Compound & Space group & Case & Functional & Distance from C to its nearest atom (at the core, charge 0) [Å] & Löwdin charge of C (at the core, charge 0) [e] & Hirshfeld moment of C (at the core, charge 0) [μB] & Distance of its best site from the core's centre (charge 0) [Å] & Excess Voronoi volume of its best site in the clean core (charge 0) [%] \\
\hline
Ge & Fd-3m & interstitial C at the 90° Shockley partial, Burgers vector 1/6⟨112⟩, line along ⟨110⟩, glide plane (111), core structure: glide set, with the double-period reconstruction, one defect per 16.1 Å of line & r2SCAN meta-GGA & 1.94 & -0.61 & 0.51 & 1.2 & 2.2 \\